Calculated properties

r2SCAN+rVV10 shifted to the HSE06 gap predicts that C8H10N4Se2 (No. 15) has a real part of the refractive index at 589 nm with the electric field 40° off the a axis of 1.87, an index of refraction along b at a wavelength of 589 nm of 2.01 and a n at 589 nm along the indicatrix axis 48° from the crystallographic c axis of 2.08.
r2SCAN shifted to the HSE06 gap gives Li2ZrSe3 (C2/m) a RI (λ = 589 nm, ⊥ ab plane) of 3.05, an index of refraction along b at a wavelength of 589 nm of 3.44 and a real part of the refractive index for E ∥ a at 589 nm of 3.45.
r2SCAN shifted to the HSE06 gap predicts that Sr2InTaO6 (No. 87) has an ordinary refractive index at 589 nm of 2.00 and a refractive index n in the crystallographic c direction at λ = 589 nm of 2.01.
r2SCAN shifted to the HSE06 gap gives CdNbO3F (No. 11) a 589 nm index of refraction with vibration direction approximately normal to (100) of 1.92, an index of refraction along b at a wavelength of 589 nm of 1.98 and a n at 589 nm along the indicatrix axis 9° from the crystallographic c axis of 2.07.
r2SCAN+rVV10 shifted to the HSE06 gap predicts that SbTeAt (No. 12) has a n at 589 nm along the indicatrix axis 21° from the crystallographic c axis of 3.93, a real part of the refractive index at 589 nm with the electric field 60° off the a axis of 4.71 and an index of refraction along b at a wavelength of 589 nm of 5.22.
r2SCAN+U shifted to the HSE06 gap predicts that CeTiO3Cl (No. 12) has a real part of the refractive index at 589 nm with the electric field 51° off the a axis of 2.01, an index of refraction along b at a wavelength of 589 nm of 2.02 and a n at 589 nm along the indicatrix axis 34° from the crystallographic c axis of 2.08.
r2SCAN shifted to the HSE06 gap predicts that RbPuSbO6 (No. 74) has a real part of the refractive index for E ∥ a at 589 nm of 2.11, an index of refraction along b at a wavelength of 589 nm of 2.16 and a refractive index n in the crystallographic c direction at λ = 589 nm of 2.08.
r2SCAN+rVV10 shifted to the HSE06 gap gives Rb4RhGeCl12 (No. 123) an ordinary refractive index at 589 nm of 2.45 and a refractive index n in the crystallographic c direction at λ = 589 nm of 1.89.
r2SCAN+U shifted to the HSE06 gap predicts that KNa2UBr6 (No. 146) has an ordinary refractive index at 589 nm of 1.78 and a refractive index n in the crystallographic c direction at λ = 589 nm of 1.77.
r2SCAN+rVV10 shifted to the HSE06 gap gives CsNd2CuS4 (No. 63) a real part of the refractive index for E ∥ a at 589 nm of 2.58, an index of refraction along b at a wavelength of 589 nm of 2.45 and a refractive index n in the crystallographic c direction at λ = 589 nm of 2.66.
r2SCAN+rVV10 shifted to the HSE06 gap gives nitryl hexafluoroarsenate (No. 12) an index of refraction along b at a wavelength of 589 nm of 1.41, a n at 589 nm along the indicatrix axis 26° from the crystallographic c axis of 1.42 and a real part of the refractive index at 589 nm with the electric field 17° off the a axis of 1.69.
r2SCAN+rVV10 shifted to the HSE06 gap gives LaMnInTe3 (No. 62) a real part of the refractive index for E ∥ a at 589 nm of 4.14, an index of refraction along b at a wavelength of 589 nm of 4.38 and a refractive index n in the crystallographic c direction at λ = 589 nm of 4.03.